DFT results

At the harmonic transition-state theory on RPBE//rev-vdW-DF2 level, the reaction Ru(acac)3* → Ru(CH3C(O)CHC(CH2)O)(acac)2* + H* on Ru(0001) precovered with 3.8 NH per nm² (1.59 nm² cell, acac: acetylacetonate) (remark: may be too fast, as any rise to the separated fragments isn't counted; the reactant is unbound in this method, so this means little) shows a log10 of the forward rate constant in s⁻¹ (200 °C) of 12.9, a log10 of the forward rate constant in s⁻¹ (300 °C) of 12.9 and a log10 of the forward rate constant in s⁻¹ (400 °C) of 13.0. At the harmonic transition-state theory on optB88-vdW//rev-vdW-DF2 level, CHCCH(ads) → CHC(ads) + CH(ads) on Cu(111) (remark: the same calculation in rev-vdW-DF2 missed its lab check on barriers) shows a log10 of the forward rate constant in s⁻¹ (200 °C) of -5.6, a log10 of the forward rate constant in s⁻¹ (300 °C) of -2.3, a log10 of the forward rate constant in s⁻¹ (400 °C) of 0.0 and a log10 of the backward rate constant in s⁻¹ (300 °C, per site at unit coverages) of 6.8. According to harmonic transition-state theory on optB88-vdW//rev-vdW-DF2, Al(Me-amd)(CH3)* → Al(Me-amd)* + CH3* on the Al/Co-terminated CoAl(110) surface (Me-amd: N,N'-dimethylacetamidinate) (remark: the same calculation in rev-vdW-DF2 missed its lab check on barriers) has a log10 of the forward rate constant in s⁻¹ (200 °C) of 10.7, a log10 of the forward rate constant in s⁻¹ (300 °C) of 11.2, a log10 of the forward rate constant in s⁻¹ (400 °C) of 11.5 and a log10 of the backward rate constant in s⁻¹ (300 °C, per site at unit coverages) of 8.8. At the harmonic transition-state theory on rev-vdW-DF2 level, the reaction TaH3Cp2* + H* → TaH3(Cp)* + CpH* on Si-terminated TaSi2(10-12) (remark: this method missed its lab check on barriers; a lower path, on which other bonds change too, may exist; only an estimate, as no saddle converged; further bonds break past the saddle) shows a log10 of the forward rate constant in s⁻¹ (200 °C, per site at unit coverages) of -3.9, a log10 of the forward rate constant in s⁻¹ (300 °C, per site at unit coverages) of -0.9 and a log10 of the forward rate constant in s⁻¹ (400 °C, per site at unit coverages) of 1.2. At the harmonic transition-state theory on RPBE//rev-vdW-DF2 level, the reaction SiH3Cl* → SiH2Cl* + H* on Si-terminated CoSi2(111) precovered with 16.1 Si per nm² (1.12 nm² cell) (remark: DFT didn't follow the whole path; the reactant is unbound in this method, so this means little) shows a log10 of the forward rate constant in s⁻¹ (200 °C) of 5.1, a log10 of the forward rate constant in s⁻¹ (300 °C) of 6.2 and a log10 of the forward rate constant in s⁻¹ (400 °C) of 7.0. At the harmonic transition-state theory on rev-vdW-DF2 level, CH3C(CH3)OH(a) → CH3C(CH3)O(a) + H(a) on the Co(0001) facet (remark: this method missed its lab check on barriers) shows a log10 of the forward rate constant in s⁻¹ (200 °C) of 7.7, a log10 of the forward rate constant in s⁻¹ (300 °C) of 8.7, a log10 of the forward rate constant in s⁻¹ (400 °C) of 9.3 and a log10 of the backward rate constant in s⁻¹ (300 °C, per site at unit coverages) of 0.6. At the harmonic transition-state theory on rev-vdW-DF2 level, the reaction NH2* + NH* → NH3* + N* on N-terminated ε-TaN(10-11) (remark: this method missed its lab check on barriers) shows a log10 of the forward rate constant in s⁻¹ (200 °C, per site at unit coverages) of -1.2, a log10 of the forward rate constant in s⁻¹ (300 °C, per site at unit coverages) of 1.3, a log10 of the forward rate constant in s⁻¹ (400 °C, per site at unit coverages) of 3.1 and a log10 of the backward rate constant in s⁻¹ (300 °C, per site at unit coverages) of 11.1. According to harmonic transition-state theory on RPBE//rev-vdW-DF2, the reaction cyclo[CH2CH2CH2CHCHCH]* → chd* + H* on N/Ti-terminated TiN(100) (chd: 1,3-cyclohexadiene) has a log10 of the forward rate constant in s⁻¹ (200 °C) of 1.4, a log10 of the forward rate constant in s⁻¹ (300 °C) of 3.5, a log10 of the forward rate constant in s⁻¹ (400 °C) of 5.0 and a log10 of the backward rate constant in s⁻¹ (300 °C, per site at unit coverages) of 11.5. According to harmonic transition-state theory on optB88-vdW//rev-vdW-DF2, the reaction Al(CH3CH(CH2)CH3)3Cl* → Al(CH3CH(CH2)CH3)2Cl* + CH3CH(CH2)CH3* on Al-terminated θ-CuAl2(001) (remark: the same calculation in rev-vdW-DF2 missed its lab check on barriers; only an estimate, as no saddle converged) has a log10 of the forward rate constant in s⁻¹ (200 °C) of 9.8, a log10 of the forward rate constant in s⁻¹ (300 °C) of 10.5, a log10 of the forward rate constant in s⁻¹ (400 °C) of 10.9 and a log10 of the backward rate constant in s⁻¹ (300 °C, per site at unit coverages) of 6.3. At the harmonic transition-state theory on r²SCAN+rVV10//rev-vdW-DF2 level, the reaction MoO2(CH3C(O)CHC(CH2)O)(acac)* → MoO2(acac)* + CH3C(O)CHC(CH2)O* on Mo(111) (acac: acetylacetonate) (remark: the same calculation in rev-vdW-DF2 missed its lab check on barriers) shows a log10 of the forward rate constant in s⁻¹ (200 °C) of 7.3, a log10 of the forward rate constant in s⁻¹ (300 °C) of 8.4, a log10 of the forward rate constant in s⁻¹ (400 °C) of 9.2 and a log10 of the backward rate constant in s⁻¹ (300 °C, per site at unit coverages) of 4.5. According to harmonic transition-state theory on rev-vdW-DF2, the reaction Al(CH3)3* + TaBr5* → Al(CH3)3Br* + TaBr4* on Al-terminated Al3Ta(110) (remark: this method missed its lab check on barriers; close to its periodic image, so may depend on the cell's size; only an estimate, as no saddle converged; further bonds break past the saddle) has a log10 of the forward rate constant in s⁻¹ (200 °C, per site at unit coverages) of 6.0, a log10 of the forward rate constant in s⁻¹ (300 °C, per site at unit coverages) of 7.1, a log10 of the forward rate constant in s⁻¹ (400 °C, per site at unit coverages) of 7.8 and a log10 of the backward rate constant in s⁻¹ (300 °C, per site at unit coverages) of -0.8. At the harmonic transition-state theory on r²SCAN+rVV10//rev-vdW-DF2 level, surface decomposition of SiIN(CH3)2* to SiN(CH3)2* + I* on the Si termination of tetragonal-phase MoSi2(112) (remark: the same calculation in rev-vdW-DF2 missed its lab check on barriers) shows a log10 of the forward rate constant in s⁻¹ (200 °C) of 10.3, a log10 of the forward rate constant in s⁻¹ (300 °C) of 10.6, a log10 of the forward rate constant in s⁻¹ (400 °C) of 10.9 and a log10 of the backward rate constant in s⁻¹ (300 °C, per site at unit coverages) of 10.1. According to harmonic transition-state theory on r²SCAN+rVV10//rev-vdW-DF2, the reaction HMe-amd* → Me-amd* + H* on Al/Ni-terminated NiAl(110) (HMe-amd: N,N'-dimethylacetamidine, Me-amd: N,N'-dimethylacetamidinate) (remark: the same calculation in rev-vdW-DF2 missed its lab check on barriers) has a log10 of the forward rate constant in s⁻¹ (200 °C) of 9.4, a log10 of the forward rate constant in s⁻¹ (300 °C) of 10.3, a log10 of the forward rate constant in s⁻¹ (400 °C) of 11.0, a log10 of the backward rate constant in s⁻¹ (300 °C, per site at unit coverages) of 4.6 and a log10 of the reaction probability per collision from the gas (300 °C) of 0.0. At the harmonic transition-state theory on optB88-vdW//rev-vdW-DF2 level, HI(a) + Cl(a) → HCl(a) + I(a) on W(110) (remark: the same calculation in rev-vdW-DF2 missed its lab check on barriers) shows a log10 of the forward rate constant in s⁻¹ (200 °C, per site at unit coverages) of 10.8, a log10 of the forward rate constant in s⁻¹ (300 °C, per site at unit coverages) of 11.2, a log10 of the forward rate constant in s⁻¹ (400 °C, per site at unit coverages) of 11.4 and a log10 of the backward rate constant in s⁻¹ (300 °C, per site at unit coverages) of 9.8. At the harmonic transition-state theory on optB88-vdW//rev-vdW-DF2 level, SiClI3(a) → SiI3(a) + Cl(a) on the Si-terminated (110) face of Mo3Si (remark: the same calculation in rev-vdW-DF2 missed its lab check on barriers; only an estimate, as no saddle converged; further bonds break past the saddle) shows a log10 of the forward rate constant in s⁻¹ (200 °C) of 7.5, a log10 of the forward rate constant in s⁻¹ (300 °C) of 8.5, a log10 of the forward rate constant in s⁻¹ (400 °C) of 9.2, a log10 of the backward rate constant in s⁻¹ (300 °C, per site at unit coverages) of 6.2 and a log10 of the reaction probability per collision from the gas (300 °C) of 0.0. At the harmonic transition-state theory on r²SCAN+rVV10//rev-vdW-DF2 level, the reaction Ti(C6H6)2* → Ti(cyclo[CCHCHCHCHCH])(C6H6)* + H* on Si-terminated C54-TiSi2(111) precovered with 15.4 Si per nm² (1.82 nm² cell) (remark: the same calculation in rev-vdW-DF2 missed its lab check on clean surfaces' barriers; the surface itself rearranges; the barrier may be too high, as the path starts above the reactants' lowest state; the layer is metastable; the barrier may be too low, as DFT didn't follow the whole path) shows a log10 of the forward rate constant in s⁻¹ (200 °C) of 5.8, a log10 of the forward rate constant in s⁻¹ (300 °C) of 7.0 and a log10 of the forward rate constant in s⁻¹ (400 °C) of 7.8.